The (10-10) surface of ScInF6 (R-3) (8.1 Å film) was studied in DFT-r2SCAN (remark: doubtful: the cells may differ in a second way, such as a distortion that only some of them made, so their differences needn't come from the stated change), where its surface energy γ equals 0.93 J/m². The (11-20) surface of CsKBr2 (R-3m) (7.4 Å film) was studied in DFT-PBE, where its surface energy γ equals 0.18 J/m². The (001) face of TiO2 (#62) (4.5 Å film) was studied in PBEsol+U (remark: doubtful: it includes the strain energy of another functional's geometry), where its surface energy γ equals 0.83 J/m². As measured, TiO2 (rutile, P42/mnm) has a mean surface energy of 2.2 J/m² (calorimetry). The (010) surface of MoAg (P21/m) (12.3 Å film) was studied in DFT-PBEsol, where its surface energy γ equals 2.09 J/m².